Calculated properties

rev-vdW-DF2 gives the dissociation of adsorbed SiHF3 into adsorbed SiHF2 and F on Ru(0001) (remark: this method missed its lab check; the path may rise further; it probably has a faster way to split; only an estimate, as no saddle converged) an activation energy from the adsorbed reactant of 0.72 eV and a TS energy vs. gas-phase reactant of 0.51 eV.
RPBE//rev-vdW-DF2 gives the dissociation of adsorbed BH2 into adsorbed BH and H on Rh(111) an activation energy from the adsorbed reactant of 0.03 eV.
rev-vdW-DF2 gives the dissociation of adsorbed SiHCl2 into adsorbed SiCl2 and H on Mo(110) (remark: this method missed its lab check; further bonds break past the saddle) an activation energy from the adsorbed reactant of 0.12 eV.
RPBE//rev-vdW-DF2 predicts that the reaction IrO(chd)* → Ir(chd)* + O* on Ir(111) (chd: 1,3-cyclohexadiene) has an activation energy from the adsorbed reactant of 0.02 eV.
r2SCAN+rVV10//rev-vdW-DF2 gives dissociation of adsorbed AlH2F into AlHF* and H* on Al-terminated Al3Ta(110) (remark: the same calculation in rev-vdW-DF2 missed its lab check; the top lies below the separated reactants or products) an activation energy from the adsorbed reactant of 0.54 eV and a TS energy vs. gas-phase reactant of -1.79 eV.
r2SCAN+rVV10//rev-vdW-DF2 predicts that the elementary step CHCHCHCHCHC* + * → CHCHCH* + CHCHC* on tetragonal MoSi2(112) with Si termination (remark: the same calculation in rev-vdW-DF2 missed its lab check) has an activation energy from the adsorbed reactant of 1.58 eV.
r2SCAN+rVV10//rev-vdW-DF2 gives the reaction CH3CH* → CH2CH* + H* on Si-terminated IrSi(011) (axes b < a < c) (remark: the same calculation in rev-vdW-DF2 missed its lab check) an activation energy from the adsorbed reactant of 1.19 eV.
rev-vdW-DF2 gives the reaction CH3Cl* → CH3* + Cl* on Al-terminated RuAl(100) (remark: this method missed its lab check) an activation energy from the adsorbed reactant of 0.32 eV and a TS energy vs. gas-phase reactant of -0.05 eV.
optB88-vdW//rev-vdW-DF2 predicts that the reaction Al(CH3)(Cp)* → Al(CH3)* + (Cp)* on Al-terminated θ-CuAl2(001) (remark: the same calculation in rev-vdW-DF2 missed its lab check; a bond is so stretched that an adsorbate may be little more than its pieces) has an activation energy from the adsorbed reactant of 0.00 eV.
rev-vdW-DF2 predicts that the reaction SiC* → C* + Si* on Al-terminated Al3Ti(110) (remark: this method missed its lab check) has an activation energy from the adsorbed reactant of 1.02 eV.